crystal & functional & remark & electron barrier [eV] & hole barrier [eV] \\
\hline
RuO2(110) on Cu2CdSiS4(010) & r²SCAN+rVV10 with HSE06 band edges & this method failed a lab check: a barrier's change between two metals on one substrate & 1.54 & 0.818 \\
Ni3Sn4(001) on In6WO12(11-20) & r²SCAN+rVV10 with HSE06 band edges & this method failed a lab check: a barrier's change between two metals on one substrate & 0.670 & 3.05 \\
CoSi2(111) on YScO3(110) & r²SCAN+rVV10 with HSE06 band edges & this method failed a lab check: a barrier's change between two metals on one substrate & 2.13 & 4.17 \\
cubic NbN(100) on cubic GaN(100) & r²SCAN+rVV10 with HSE06 band edges & this method failed a lab check: a barrier's change between two metals on one substrate & 1.30 & 1.71 \\